formula  symmetry  functional  remark  formation enthalpy [eV/atom]
ZrMo2Cr  P2/m  DFT (PBEsol)  -  0.16
AlPb2TaO6  Pmm2  r2SCAN meta-GGA  -  -2.46
Ge11Sn3  Cm  r2SCAN+D3(BJ)  doubtful: it includes the strain energy of another functional's geometry  0.04
Ba2ZrTiO6  Fm-3m  r2SCAN meta-GGA  -  -3.56